DFT results

PBEsol predicts that Rh1 V1 (space group #65) (uniaxial strain ∥ [001]: +1.6%, transverse dimensions constant) has a min. optical phonon freq. at Γ (imag. as negative) of 137.3 1/cm. PBEsol predicts that Cu1 Rh1 Si1 Zn1 (space group #216) has a min. optical phonon freq. at Γ (imag. as negative) of 138.9 1/cm. PBEsol gives Ge1 I2 Sr4 Te1 (space group #10) (uniaxially strained by -1.5% along [100]) a min. optical phonon freq. at Γ (imag. as negative) of 41.01 1/cm. Stillinger-Weber (force field) predicts that Cd3 Se4 Zn1 (space group #160) (at a pressure of 1 GPa) has a min. optical phonon freq. at Γ (imag. as negative) of 46.98 1/cm.